Computed values

We ran GGA-PBE on HfZr2NbO8 (hafnium zirconium niobium oxide) (No. 115) (remark: doubtful) and found that its N(E) within ~0.4 eV of E_F is 0.257 states/eV per atom.